Compound & Space group & System & Theory & Remark & Result \\
\hline
rhodium aluminide (RhAl) & Pm-3m & freestanding nanowire (growth direction [111], diameter 0.81 nm), 20 atoms per repeat, as Al10Rh10, 300 K, current along the wire & r2SCAN meta-GGA & not checked against measurements & Sharvin conductance 3.21 G₀; specific ballistic conductance Gb/A 0.485 ×10¹⁵ S/m²; ballistic conductance per unit area relative to bulk 1.16; conductivity relative to bulk at the same constant relaxation time 0.603 \\
RuAl & Pm-3m & free-standing 1.17 nm diameter [100] nanowire, 24 atoms per repeat, as Al12Ru12, 300 K, current along the wire & PBEsol + non-self-consistent spin-orbit coupling on rescaled r2SCAN geometries & not checked against measurements; functionals differ widely on its moments & Sharvin conductance 13.6 G₀; specific ballistic conductance Gb/A 0.990 ×10¹⁵ S/m²; ballistic conductance per unit area relative to bulk 0.782; conductivity relative to bulk at the same constant relaxation time 0.512 \\
NiAl & Pm-3m & free-standing 2.14 nm diameter [100] nanowire, 88 atoms per repeat, as Al44Ni44, 300 K, current along the wire & PBEsol on rescaled r2SCAN geometries & not checked against measurements; the k-mesh may miscount a channel & Sharvin conductance 40.3 G₀; specific ballistic conductance Gb/A 0.866 ×10¹⁵ S/m²; ballistic conductance per unit area relative to bulk 0.870; conductivity relative to bulk at the same constant relaxation time 0.561 \\
Ag & Fm-3m & free-standing 0.48 nm diameter [110] nanowire, 3 atoms per repeat, 300 K, current along the wire & r2SCAN meta-GGA & not checked against measurements; another spin state competes & conductance in the ballistic limit (Fermi energy shifted by -0.2 eV) 2.91 G₀; conductance in the ballistic limit (Fermi energy shifted by -0.1 eV) 2.99 G₀; conductance in the ballistic limit (Fermi energy shifted by +0.1 eV) 3.00 G₀; conductance in the ballistic limit (Fermi energy shifted by +0.2 eV) 3.01 G₀ \\
tantalum metal (Ta) & Im-3m & freestanding nanowire (growth direction [100], diameter 1.52 nm), 33 atoms per repeat, 300 K, current along the wire & PBEsol + non-self-consistent spin-orbit coupling on rescaled r2SCAN geometries & not checked against measurements; a slightly lower magnetic state may exist & conductance in the ballistic limit (Fermi energy shifted by -0.2 eV) 26.4 G₀; conductance in the ballistic limit (Fermi energy shifted by -0.1 eV) 24.3 G₀; conductance in the ballistic limit (Fermi energy shifted by +0.1 eV) 25.3 G₀; conductance in the ballistic limit (Fermi energy shifted by +0.2 eV) 23.4 G₀ \\
iridium monosilicide (IrSi) & Pnma & freestanding nanowire (growth direction [001], diameter 0.59 nm), 12 atoms per repeat, as Ir6Si6, 300 K, current along the wire & PBEsol on rescaled r2SCAN geometries & not checked against measurements; partly reconstructed from the ideal cut; its moments gain little, and may vanish with more k-points & conductance in the ballistic limit (Fermi energy shifted by -0.2 eV) 2.24 G₀; conductance in the ballistic limit (Fermi energy shifted by -0.1 eV) 2.49 G₀; conductance in the ballistic limit (Fermi energy shifted by +0.1 eV) 2.09 G₀; conductance in the ballistic limit (Fermi energy shifted by +0.2 eV) 2.14 G₀ \\
RhSi & P213 & free-standing 0.64 nm diameter [111] nanowire, 20 atoms per repeat, as Rh10Si10, 300 K, current along the wire & PBEsol + non-self-consistent spin-orbit coupling on rescaled r2SCAN geometries & not checked against measurements & conductance in the ballistic limit (Fermi energy shifted by -0.2 eV) 2.89 G₀; conductance in the ballistic limit (Fermi energy shifted by -0.1 eV) 1.42 G₀; conductance in the ballistic limit (Fermi energy shifted by +0.1 eV) 1.46 G₀; conductance in the ballistic limit (Fermi energy shifted by +0.2 eV) 0.641 G₀ \\
IrAl & Pm-3m & free-standing 0.48 nm diameter [100] nanowire, 4 atoms per repeat, as Al2Ir2, 300 K, current along the wire & PBEsol on rescaled r2SCAN geometries & not checked against measurements & conductance in the ballistic limit (Fermi energy shifted by -0.2 eV) 2.00 G₀; conductance in the ballistic limit (Fermi energy shifted by -0.1 eV) 2.00 G₀; conductance in the ballistic limit (Fermi energy shifted by +0.1 eV) 2.49 G₀; conductance in the ballistic limit (Fermi energy shifted by +0.2 eV) 2.50 G₀ \\